Computed values

[HSE06 on r2SCAN geometries] a-Ga-Zn-O (cation ratio Ga:Zn = 1:1), O atom (bonded to 3 Ga; 3.72 Å from the defect) at interstitial H (charge +1; as a hydroxyl; nearest metals Zn at 2.4 Å, Ga at 2.4 Å, Zn at 2.4 Å, Ga at 2.6 Å and Zn at 3.0 Å) (remark: such values missed their lab check; a learned potential made the glass): ¹⁷O QCC (C_Q) = 5.62 MHz
[r2SCAN+rVV10] 4H-SiC(0001) surface with each topmost Si atom terminated by one H, band of the bend of SiH bonded to three C (8 modes per cell) at the reacting site after the step Si-H* + Hf(NMe2)4 → Si-Hf(NMe2)3* + HNMe2, 1.0 nm² surface cell (remark: the product may have lower forms; less sure, as it couples to atoms that were held): intensity-weighted average harmonic wavenumber = 781 cm⁻¹, harmonic frequency of the deuterated isotopologue (D replacing H) = 588 cm⁻¹
[r2SCAN meta-GGA] amorphous oxide with a metal composition of In:Ga:Zn = 2:1:2, O atom (bonded to 4 In; 3.94 Å from the defect) at interstitial H (charge -1; as a hydroxyl; nearest metals In at 2.6 Å, In at 2.6 Å, Zn at 2.8 Å, In at 2.9 Å and Zn at 3.1 Å) (remark: such values missed their lab check; a learned potential made the glass; it may ionize in a larger cell; metals trap two of the electrons, and in HSE06 such forms are almost never as stable as charge +1): ¹⁷O QCC (C_Q) = -2.45 MHz, asymmetry parameter η of the electric field gradient tensor = 0.14
[rev-vdW-DF2] the reaction CCHCCC* → CCHCC* + C* on Al/Ru-terminated RuAl(110): carbon–carbon distance in the transition structure (bond being broken) = 1.95 Å, absolute value of the transition-state imaginary frequency, frozen slab = 479 cm⁻¹, Q_ads^TS (Bader, net) = -2.15 e, ZPE(TS) − ZPE(reactant state) = -0.05 eV
[r2SCAN meta-GGA] wurtzite gallium nitride [P6₃mc, #186], Be–vacancy defect pair (Be(Ga)–v(N)), charge +2, Cs symmetry, local vibrational mode: the highest of 5: wave number within the harmonic approximation = 808 cm⁻¹
[rev-vdW-DF2] transfer of one chlorine atom from SiCl₄* to the surface, leaving SiCl₃*, on CoSi(100) (Co/Si-terminated, 3.4 preadsorbed CO/nm²), supercell area of 1.17 nm² (remark: this method missed its lab check on clean surfaces' barriers; any barrier to entering the layer is left out; DFT didn't follow the whole path): transition-state energy relative to the gas-phase reactant = -0.35 eV
[RPBE on r2SCAN geometries] trinickel silicide [Pm3̄m, #221], Os diffusion by exchange with a vacancy, substitutional on the Ni site, paired with V_Ni (remark: the same calculation in r2SCAN missed its lab check): activation energy of diffusion at a fixed vacancy concentration = 1.09 eV
[rev-vdW-DF2] the reaction MoCl5* → MoCl4* + Cl* on Mo/Si-terminated tetragonal MoSi2(110) (remark: this method missed its lab check): activation barrier relative to the adsorbed reactant = 0.42 eV, transition-state energy relative to the gas-phase reactant = -5.38 eV
[DFT (PBEsol)] wurtzite AlN with Ga on 12.5% of the cation sites and Lu on 12.5% of the cation sites, stress-free, one quasi-random Al36Ga6Lu6N48 cell, lowest unconstrained path found for polarization reversal in 48 formula units (remark: not checked against measurements): polarisation switching barrier = 78.0 meV per formula unit
[HSE06 hybrid DFT] silicon carbodiimide nitride [Aea2, #41], Pd incorporated on the C sublattice, μi = μi(pure element) for every species (remark: a hybrid suits this metal reservoir poorly; not checked against measurements): formation energy E_f of the defect with charge -2 for a Fermi level at the top of the valence band = 12.38 eV, formation energy E_f of the defect with charge -3 for a Fermi level at the top of the valence band = 16.48 eV
[PBE0-D3(BJ)/SMD//B3LYP-D4] the aqueous cleavage of the Zn-O bond of Zn(OH)(H2O)2-OZn(OH)(H2O)2 (a cluster model of an oxide of In, Ga, Zn or Sn, such as IGZO or ITO) by HF, 3 further explicit waters, etchant at 1 mol/L, an alternative to the lowest path found, a path on which the metal first binds the new group (remark: this method missed its lab check; the metal has fewer neighbors than in many solids, so may react far more easily than its film; the metal may hold too few waters; ωB97M-V's barriers on metals are below measured ones; forms with a further bridge, which can be much lower, were left out): overall free-energy barrier ΔG‡ (25 °C, largest climb from the reactants or any earlier minimum) = 34.7 kJ/mol
[r2SCAN+rVV10] α-AlF3(01-12) with one added AlF3 unit, ligand transfer F* + Zn(acac)2 → acac* + ZnF(acac), which hands acac to the added Al atom (originally bonded to 5 F), 1.92 nm² cell (remark: the saddle covers only part of the step): Bader charge on the reacting Al atom in the transition state = 2.65 e, Bader charge on the reacting F atom in the transition state = -0.87 e, Bader charge on the reacting Zn atom in the transition state = 1.39 e
[rev-vdW-DF2] clean Nb(110), ordered monolayer of the phosphonic acid C18H39O3P (R-PO(OH)2 → RPO3H* + ½ H2, R = octadecyl) (remark: this kind of calculation missed its lab check): surface coverage that minimizes the energy per molecule (out of 3.72, 4.34 and 5.21) = 3.72 molecules/nm²
[detailed balance with unit sticking on r2SCAN+rVV10//rev-vdW-DF2] CH₃CH(CH₃)NCCH₂* on NiSi(010) (Ni/Si termination, cell with b < a < c) (remark: the same calculation in rev-vdW-DF2 missed its lab check on binding energies): log10(kd/s⁻¹) for desorption at 200 °C = -15.3, log10(kd/s⁻¹) for desorption at 300 °C = -9.3, log10(kd/s⁻¹) for desorption at 400 °C = -5.1
[transition-state theory on r2SCAN+rVV10] amorphous phase of Ga₂O₃, reaction Ga-O + H2 → Ga-H + H-O of one molecule with one Ga-O bond, for one 1.79 Å Ga–O bond chosen for its low-energy transition state, attacked Ga coordinated by 4 O, leaving O by 2 Ga, Ga–O–Ga angle 103° (remark: not checked against measurements; a learned potential made the glass; other bonds change too; the search is unsure in glasses with a metal; reducing the cations instead may be far more favourable; includes a lasting rearrangement of the glass; no tunnelling or back reaction): log10 per-bond rate (s⁻¹, equilibrated with 1 bar of gas, 400 °C) = 3.2, log10 per-bond rate (s⁻¹, equilibrated with 1 bar of gas, 900 °C) = 4.6
[PBEsol ΔSCF on r2SCAN+rVV10 geometries] α-cristobalite SiO₂(101) surface with 2.4 OSi(CH3)3 and 2.4 OH groups per nm², F atom (in F3S; bonded to S; F-S 1.73 Å; one of 2 alike) of reacted SF4 (split into CH3F3S (with CH3 from the slab, with no bond to the surface) and F (on Si)), surface coverage 0.61 nm⁻² (remark: its lab check passed, but had no case like this; one of several forms of this termination; other products may be lower): EB(F 1s) (adsorbate-free surface E_vac = 0, calibrated to one experimental line) = 690.01 eV